At the HSE06 + spin-orbit coupling level, hole carriers in YHSe [P-6m2, hexagonal] shows a thermopower S with 1e+18 carriers/cm³ at 300 K of 339 uV/K, a thermopower S with 1e+19 carriers/cm³ at 300 K of 157 uV/K and a thermopower S with 1e+20 carriers/cm³ at 300 K of 45 uV/K.

At the r2SCAN+rVV10 level, Ag₃NbS₄ [P-43m, cubic] shows a high-frequency edge of the phonon DOS of 397 cm^-1, a highest LO phonon frequency at Γ of 397 cm^-1, a phonon band center of 189 cm^-1, a Debye temperature ΘD based on the mean phonon frequency ⟨ω⟩ of 363 K, a largest gap in the vibrational density of states (VDOS) of 108 cm^-1 and a ZPE of 35.2 meV per atom.

According to r2SCAN + spin-orbit coupling, n-type conduction in La₃SbN₂ [Pmmn, orthorhombic] (remark: The undoped crystal's own electrons and holes change the coefficient by 10 μV/K or more up to 10¹⁸ per cm³ at 300 K, up to 10¹⁹ at 600 K and up to 10²⁰ at 900 K, and the second set's often at heavier doping and lower temperature too. Those values, of which some even have their sign reversed, hang on the gap, and on giving electrons and holes the same relaxation time. r2SCAN usually makes a gap too narrow. HSE06 gives these bands a gap of 0.25 eV) has a thermopower S with 1e+18 carriers/cm³ at 900 K of 17 uV/K, a thermopower S with 1e+19 carriers/cm³ at 900 K of -37 uV/K and a thermopower S with 1e+20 carriers/cm³ at 900 K of -139 uV/K.

At the r2SCAN + spin-orbit coupling level, n-type conduction in Sc₂VO₄(AsO₄) [I-4m2, tetragonal] shows a largest ratio of power factor to scattering time at 300 K of 5.4 ×10¹⁰ W/(m K² s), a largest ratio of power factor to scattering time at 600 K of 12 ×10¹⁰ W/(m K² s) and a largest ratio of power factor to scattering time at 900 K of 17 ×10¹⁰ W/(m K² s).